Simulation summary

Calculations on glassy 96.9SiO$_{2}$–3.1Al$_{2}$O$_{3}$ (mol%) with r2SCAN+rVV10 (remark: a learned potential made the glass; the cells have voids; this method failed its lab check; its conductivities tend to be low) yield an AF thermal conductivity at 600 K of 1.13 W m-1 K-1. Calculations on glassy 66.7ZnO–27.5SnO$_{2}$–5.8In$_{2}$O$_{3}$ (mol%) with r2SCAN+rVV10 (remark: a learned potential made the glass; this method failed its lab check; its conductivities tend to be low) yield an AF thermal conductivity at 100 K of 0.462 W m-1 K-1, an AF thermal conductivity at 150 K of 0.598 W m-1 K-1, an AF thermal conductivity at 200 K of 0.690 W m-1 K-1, an AF thermal conductivity at 250 K of 0.752 W m-1 K-1, an AF thermal conductivity at 400 K of 0.846 W m-1 K-1 and an AF thermal conductivity at 500 K of 0.874 W m-1 K-1.